Computed values

Task: estimate the ωB97X-D3(BJ) result for the vapor-phase conversion of SnCl4 to Sn(N(CH3)2)Cl3 by protonolysis with HN(CH3)2 (byproduct HCl).
Answer: entropy change from separated reactants to the transition state on the singlet potential energy surface at 298 K and 1 bar -158.3 J/(mol K) and ΔZPVE from the separated reactants to the singlet TS -8.9 kJ/mol

Task: estimate the ωB97X-D3(BJ) result for the gas-phase protolysis Sc(MeCp)3 + N2H4 → Sc(NH2NH)(MeCp)2 + MeCpH (MeCpH: 1-methylcyclopentadiene).
Answer: entropy change from separated reactants to the transition state on the singlet potential energy surface at 298 K and 1 bar -184.6 J/(mol K) and ΔZPVE from the separated reactants to the singlet TS -10.4 kJ/mol

Task: estimate the ωB97X-D3(BJ) result for the gas-phase protolysis WO2ClF + HF → WO2F2 + HCl.
Answer: entropy change from separated reactants to the transition state on the singlet potential energy surface at 298 K and 1 bar -149.5 J/(mol K) and ΔZPVE from the separated reactants to the singlet TS -3.3 kJ/mol

Task: estimate the ωB97X-D3(BJ) result for the gas-phase silylation WOCl4 + Si2Cl6 → WO(SiCl3)Cl3 + SiCl4.
Answer: entropy change from separated reactants to the transition state on the singlet potential energy surface at 298 K and 1 bar -196.7 J/(mol K) and ΔZPVE from the separated reactants to the singlet TS 2.3 kJ/mol

Task: estimate the ωB97X-D3(BJ) result for the gas-phase abstraction MoO2(acac)2 + CH3 → MoO2(CH3C(O)CHC(CH2)O)(acac) + CH4 (acac: acetylacetonate).
Answer: entropy of activation at 298 K with respect to the free reactants (doublet channel, 1 bar standard state) -142.9 J/(mol K) and zero-point vibrational energy contribution to the enthalpy of activation from separated reactants along the doublet path -1.7 kJ/mol

Task: estimate the ωB97X-D3(BJ) result for Ti(OH)Cl3 + H2O → Ti(OH)2Cl2 + HCl (gas-phase protonolysis).
Answer: entropy change from separated reactants to the transition state on the singlet potential energy surface at 298 K and 1 bar -162.0 J/(mol K) and ΔZPVE from the separated reactants to the singlet TS -4.8 kJ/mol

Q: What does ωB97X-D3(BJ) give for BCl(OH)2 + H2O → B(OH)3 + HCl (gas-phase protonolysis)?
A: The entropy change from separated reactants to the transition state on the singlet potential energy surface at 298 K and 1 bar is -144.0 J/(mol K) and the ΔZPVE from the separated reactants to the singlet TS is 3.0 kJ/mol.

Task: estimate the ωB97X-D3(BJ) result for the gas-phase silylation Cu(hfac)(cod) + SiH4 → Cu(SiH3)(cod) + Hhfac (Hhfac: hexafluoroacetylacetone (enol), cod: 1,5-cyclooctadiene, hfac: hexafluoroacetylacetonate).
Answer: entropy change from separated reactants to the transition state on the singlet potential energy surface at 298 K and 1 bar -138.5 J/(mol K) and ΔZPVE from the separated reactants to the singlet TS -3.8 kJ/mol